First-principles data

r²SCAN predicts that an In atom (with a share of the trapped electrons; neighbours O at 2.10, 2.15, 2.24 and 2.41 Å; nearest metal In at 2.81 Å; 2.6 Å from the defect) at interstitial H (charge -1; as a hydroxyl; nearest metals Ga at 2.4 Å, In at 2.5 Å, In at 2.6 Å, In at 2.6 Å and In at 2.9 Å) in amorphous In-Ga oxide (In:Ga = 2:1) (remark: not checked against measurements; a learned potential made the glass; it may ionize in a larger cell; metals trap two of the electrons, and in HSE06 such forms are almost never as stable as charge +1; without the cell's charged background, about 0.2 eV higher per unit of positive charge; with the core hole its sign may differ) has an initial-state In 1s binding-energy shift (relative to its element's mean in the defect-free film) of 0.05 eV and an initial-state In 1s binding-energy shift (relative to the same atom without the defect) of 0.02 eV. r²SCAN predicts that an In atom (bonded to 6 O; to 5 O without the defect; 2.50 Å from the defect) at interstitial H (charge -1; as a hydroxyl; nearest metals Zn at 2.3 Å, In at 2.5 Å, In at 2.7 Å, In at 2.8 Å and In at 2.9 Å) in amorphous indium zinc oxide with an atomic In:Zn ratio of 2:1 (remark: not checked against measurements; a learned potential made the glass; it may ionize in a larger cell; metals trap two of the electrons, and in HSE06 such forms are almost never as stable as charge +1; without the cell's charged background, about 0.2 eV higher per unit of positive charge; with the core hole its sign may differ) has an initial-state In 1s binding-energy shift (relative to its element's mean in the defect-free film) of -0.25 eV and an initial-state In 1s binding-energy shift (relative to the same atom without the defect) of -0.18 eV. r²SCAN gives an In atom (bonded to 6 O; 3.96 Å from the defect) at interstitial H (charge -1; as a hydroxyl; nearest metals Ga at 2.3 Å, In at 2.3 Å, In at 2.6 Å, In at 2.9 Å and Ga at 2.9 Å) in amorphous In-Ga-Zn oxide (In:Ga:Zn = 3:2:1) (remark: not checked against measurements; a learned potential made the glass; it may ionize in a larger cell; metals trap two of the electrons, and in HSE06 such forms are almost never as stable as charge +1; without the cell's charged background, about 0.2 eV higher per unit of positive charge; with the core hole its sign may differ) an initial-state In 1s binding-energy shift (relative to its element's mean in the defect-free film) of 0.12 eV and an initial-state In 1s binding-energy shift (relative to the same atom without the defect) of 0.12 eV. r²SCAN gives an In atom (neighbours O at 2.16, 2.16, 2.17, 2.20 and 2.22 Å; H at 1.85 Å; nearest metal Zn at 3.08 Å; 1.85 Å from the defect) at interstitial H (charge -1; as H on metal; nearest metals In at 1.9 Å, In at 1.9 Å, In at 3.1 Å, In at 3.3 Å and Zn at 3.4 Å) in amorphous indium zinc oxide with an atomic In:Zn ratio of 5:1 (remark: not checked against measurements; a learned potential made the glass; usually not the lowest form at this charge; without the cell's charged background, about 0.2 eV higher per unit of positive charge; with the core hole its sign may differ) an initial-state In 1s binding-energy shift (relative to its element's mean in the defect-free film) of -0.16 eV and an initial-state In 1s binding-energy shift (relative to the same atom without the defect) of -0.37 eV. r²SCAN gives an In atom (bonded to 5 O; 2.89 Å from the defect) at interstitial H (charge +1; as a hydroxyl; nearest metals Ga at 2.3 Å, In at 2.6 Å, In at 2.7 Å, In at 2.9 Å and In at 2.9 Å) in amorphous 2:3:1 indium-gallium-zinc oxide (remark: not checked against measurements; a learned potential made the glass; without the cell's charged background, about 0.2 eV higher per unit of positive charge; with the core hole its sign may differ) an initial-state In 1s binding-energy shift (relative to its element's mean in the defect-free film) of 0.21 eV and an initial-state In 1s binding-energy shift (relative to the same atom without the defect) of 0.06 eV. r²SCAN gives an In atom (bonded to 5 O; 3.37 Å from the defect) at an O vacancy (charge +2; the missing O was bonded to 3 In and 1 Zn; nearest metals In at 2.5 Å, In at 2.6 Å, Zn at 2.7 Å, In at 2.9 Å and In at 3.4 Å) in amorphous 3:1:1 indium-gallium-zinc oxide (remark: not checked against measurements; a learned potential made the glass; without the cell's charged background, about 0.2 eV higher per unit of positive charge; with the core hole its sign may differ) an initial-state In 1s binding-energy shift (relative to its element's mean in the defect-free film) of 0.24 eV and an initial-state In 1s binding-energy shift (relative to the same atom without the defect) of 0.03 eV. r²SCAN predicts that an In atom (bonded to 6 O; 2.55 Å from the defect) at interstitial H (charge -1; as a hydroxyl; nearest metals In at 2.5 Å, In at 2.5 Å, In at 2.8 Å, In at 3.0 Å and In at 3.3 Å) in amorphous indium gallium oxide with an atomic In:Ga ratio of 3:1 (remark: not checked against measurements; a learned potential made the glass; it may ionize in a larger cell; metals trap two of the electrons, and in HSE06 such forms are almost never as stable as charge +1; includes a lasting rearrangement of the glass; without the cell's charged background, about 0.2 eV higher per unit of positive charge; with the core hole its sign may differ) has an initial-state In 1s binding-energy shift (relative to its element's mean in the defect-free film) of 0.11 eV and an initial-state In 1s binding-energy shift (relative to the same atom without the defect) of -0.12 eV. r²SCAN predicts that an In atom (bonded to 6 O; 3.96 Å from the defect) at interstitial H (charge -1; as H on metal; nearest metals In at 1.8 Å, Zn at 2.2 Å, In at 2.8 Å, In at 3.2 Å and In at 3.2 Å) in amorphous In-Ga-Zn oxide (In:Ga:Zn = 10:1:1) (remark: not checked against measurements; a learned potential made the glass; usually not the lowest form at this charge; includes a lasting rearrangement of the glass; without the cell's charged background, about 0.2 eV higher per unit of positive charge; with the core hole its sign may differ) has an initial-state In 1s binding-energy shift (relative to its element's mean in the defect-free film) of 0.83 eV and an initial-state In 1s binding-energy shift (relative to the same atom without the defect) of 0.12 eV. r²SCAN predicts that an In atom (bonded to 5 O; 3.77 Å from the defect) at interstitial H (charge +1; as a hydroxyl; nearest metals Ga at 2.3 Å, In at 2.5 Å, Zn at 2.5 Å, In at 2.8 Å and In at 3.4 Å) in InGaZnO4 in the amorphous phase (remark: not checked against measurements; a learned potential made the glass; includes a lasting rearrangement of the glass; without the cell's charged background, about 0.2 eV higher per unit of positive charge; with the core hole its sign may differ) has an initial-state In 1s binding-energy shift (relative to its element's mean in the defect-free film) of 0.35 eV and an initial-state In 1s binding-energy shift (relative to the same atom without the defect) of 0.02 eV. r²SCAN predicts that an In atom (bonded to 5 O; 3.03 Å from the defect) at an O vacancy (charge +2; the missing O was bonded to 3 In; nearest metals In at 2.3 Å, In at 2.3 Å, In at 2.6 Å, In at 3.0 Å and In at 3.5 Å) in In2O3 in the amorphous phase (remark: not checked against measurements; a learned potential made the glass; includes a lasting rearrangement of the glass; without the cell's charged background, about 0.2 eV higher per unit of positive charge; with the core hole its sign may differ) has an initial-state In 1s binding-energy shift (relative to its element's mean in the defect-free film) of 0.17 eV and an initial-state In 1s binding-energy shift (relative to the same atom without the defect) of -0.03 eV.